formula  case  theory  remark  result
S-doped GaAs (F-43m, 8.1×10²⁰ cm⁻³, 3.7% of As sites substituted)  periodic array of neutral dopants, at the undoped r2SCAN lattice, no spin-orbit coupling  r2SCAN meta-GGA  the same calculation in HSE06 missed its lab check  calculated Δ(EC − EV) on doping for the host-like band edges -0.136 eV
isolated slab with 5 metal-atom layers built from bulk P42/nmc ZrO₂ in the (112) orientation  indexed on a 3.6 × 3.6 × 5.2 Å cell, bare, held to its symmetry  one-shot HSE06 on r2SCAN+rVV10 orbitals and geometries  not checked against measurements; keeps its phase only while its symmetry is held  surface energy (mean of both faces) 1.65 J/m^2; energy with respect to the bulk monoclinic (P21/c) phase 859.2 meV per cation